We ran DD-PBE0 on HSE06 geometries on a substitutional sulfur impurity at the oxygen site paired with fluorine at an interstitial site (S_O–F_i) in monoclinic HfO2 (charge 0, spin 1/2, on the O site with 3 Hf at a mean 2.08 Å, about C1 symmetry, nucleus: S with 3 O at 2.24 to 2.53 Å, 4 Hf at 2.45 to 2.64 Å and 1 F at 2.54 Å, part of the defect and with the most spin) (remark: this charge is never the stable one; the isotropic part lacks core polarization) and found that its isotropic component of the sulfur-33 hyperfine interaction is 23.1 MHz and its b(³³S) [A∥ = a + 2b] is 58.6 MHz.